beryllium difluoride [I-4m2, tetragonal] by r2SCAN => ε∞ 1.44, lowest zone-centre optical mode frequency 5 cm^-1, highest zone-centre phonon wavenumber with the longitudinal-optical (LO) correction 950 cm^-1
BeCo2O4 [Fd-3m, cubic] by r2SCAN => ε∞ 6.46, lowest zone-centre optical mode frequency 261 cm^-1, highest zone-centre phonon wavenumber with the longitudinal-optical (LO) correction 773 cm^-1
sodium ethanedioate [P-1, triclinic] by HSE06 => ε∞ 2.17, lowest zone-centre optical mode frequency 116 cm^-1, highest zone-centre phonon wavenumber with the longitudinal-optical (LO) correction 1807 cm^-1
Cs3AgS2 [R-3c, rhombohedral] by r2SCAN => ε∞ 3.46
sodium monosilicide [P-43n, cubic] by r2SCAN => ε∞ 7.92, lowest zone-centre optical mode frequency 46 cm^-1, highest zone-centre phonon wavenumber with the longitudinal-optical (LO) correction 502 cm^-1
LiAlSiO4 [Pc, monoclinic] by r2SCAN => ε∞ 2.46, lowest zone-centre optical mode frequency 160 cm^-1, highest zone-centre phonon wavenumber with the longitudinal-optical (LO) correction 1100 cm^-1
Rb2NaGaAs2 [Ibam, orthorhombic] by r2SCAN => ε∞ 6.45, lowest zone-centre optical mode frequency 59 cm^-1, highest zone-centre phonon wavenumber with the longitudinal-optical (LO) correction 225 cm^-1
RbKO [P-43m] by r2SCAN => ε∞ 3.10, lowest zone-centre optical mode frequency 37 cm^-1, highest zone-centre phonon wavenumber with the longitudinal-optical (LO) correction 326 cm^-1